hexagonal Zr<sub>6</sub>CuSb<sub>2</sub> in P-62m, hexagonal by r2SCAN meta-GGA => shear modulus 66.7 GPa, Young's modulus 169 GPa, Poisson ratio 0.26, density 7.28 g/cm³, hydrostatic bulk modulus 118 GPa, universal anisotropy index 0.14
triclinic Fe<sub>3</sub>Zn<sub>2</sub> in P-1, triclinic by r2SCAN meta-GGA => shear modulus 57.5 GPa, Young's modulus 152 GPa, Poisson ratio 0.32, density 7.93 g/cm³, hydrostatic bulk modulus 138 GPa, universal anisotropy index 5.0
BiInSnO6 in P42nm by r2SCAN meta-GGA => shear modulus 76.1 GPa, Young's modulus 199 GPa, Poisson ratio 0.31, density 7.70 g/cm³, hydrostatic bulk modulus 171 GPa, universal anisotropy index 2.0
orthorhombic SrPdCu in Imma, orthorhombic by r2SCAN meta-GGA => shear modulus 28.1 GPa, Young's modulus 75.0 GPa, Poisson ratio 0.33, density 7.35 g/cm³, hydrostatic bulk modulus 75.2 GPa, universal anisotropy index 0.37
monoclinic Ti<sub>3</sub>Cu<sub>2</sub>Ga<sub>4</sub> in C2/m, monoclinic by r2SCAN meta-GGA => shear modulus 86.4 GPa, Young's modulus 213 GPa, Poisson ratio 0.23, density 6.92 g/cm³, hydrostatic bulk modulus 133 GPa, universal anisotropy index 0.06
orthorhombic Y<sub>6</sub>Ru<sub>5</sub>Pt in Immm, orthorhombic by r2SCAN meta-GGA => shear modulus 51.6 GPa, Young's modulus 135 GPa, Poisson ratio 0.31, density 8.65 g/cm³, hydrostatic bulk modulus 120 GPa, universal anisotropy index 0.23
Ba2CuAu2 in C2/m by r2SCAN meta-GGA => shear modulus 16.1 GPa, Young's modulus 42.4 GPa, Poisson ratio 0.32, density 8.23 g/cm³, hydrostatic bulk modulus 38.0 GPa, universal anisotropy index 0.17
triclinic C<sub>16</sub>H<sub>26</sub>N<sub>2</sub>O<sub>7</sub> in P1, triclinic by r²SCAN+rVV10 => shear modulus 7.8 GPa, Young's modulus 20.1 GPa, Poisson ratio 0.29, density 1.43 g/cm³, hydrostatic bulk modulus 15.0 GPa, universal anisotropy index 2.2